Calculated properties

We ran r2SCAN on LaCoO3 (space group Imma) and found that its net magnetic moment μ is 0.40 μB per atom. When LaCoO3 (phase not stated) is measured, the saturation moment per atom is 0.14 μB (epitaxial film under tensile strain).

We ran LDA on TiVO4 (space group P21/c) (+1.5% biaxial strain in the (001) plane, other dimensions held) and found that its net magnetic moment μ is 0.16 μB per atom.